Task: estimate the OFR2 result for a neutral Zr antisite on the Ag site ($\mathrm{Zr_{Ag}}$) in Zr$_4$Ag (I4/mmm) (25-atom host supercell, Zr-rich regime) (remark: doubtful: it includes the strain energy of another functional's geometry).
Answer: energy of formation 1.06 eV

Q: What does DFT (PBEsol) give for a neutral missing Mg atom ($\mathrm{V_{Mg}}$) (12-fold site) in Mg$_2$Rh (Cmcm) (36-atom host supercell, Mg-rich regime)?
A: The energy of formation is 0.79 eV.